With HSE06, we obtain for iridium substituting for hafnium (Ir_Hf) in m-HfO2 (spin magnetic moments of 0 and 1 μB in charge states -5 and -6, respectively, metastable in charge state -5) (remark: the same atoms are lower as another defect; an unsure charge correction; the host also self-traps holes; such energies were too low in their lab check) a vertical emission energy if radiative (hole capture at charge -6) of 4.23 eV.